DFT results

Task: estimate the MACE-MPA-0 (machine-learned potential) result for ScCu3Ga2 (P6_3/mmc, No. 194).
Answer: B_0 101 GPa